At the TASK level, O vacancy with added H near the amorphous HfO2/amorphous InGa3Zn2O8 interface (at a depth of 2.0 Å in amorphous HfO2 from interface 1) (remark: one site in one model; shallow levels aren't counted; the passivant doesn't stay bonded at the defect; includes a wider rearrangement of the stack) shows a stable charge across the gap of amorphous InGa3Zn2O8 of 3 e.